We ran LDA on orthorhombic Mo3Te8W (Imm2) (uniaxial strain ∥ [001]: +1.5%, transverse dimensions constant) (remark: doubtful) and found that its electron effective mass is 0.86 mₑ.
When rhombohedral GeI3Tl (R3m) is calculated with GGA-PBEsol, the electron effective mass is 0.16 mₑ.
When monoclinic AgCu3Ni2 (Pm) is calculated with GGA-PBEsol, the lattice parameter a is 4.415 Å, the length of lattice vector b is 2.592 Å, the unit cell dimension c is 6.270 Å, the calculated density is 9.628 g/cm³, the mean nearest-neighbour distance is 2.491 Å and the conventional-cell β is 91.02 degrees.
When monoclinic NbO8Ti3 (C2/m) ((001)-plane biaxial strain: -2%) is calculated with GGA-PBEsol, the calculated bandgap is 0.0 eV.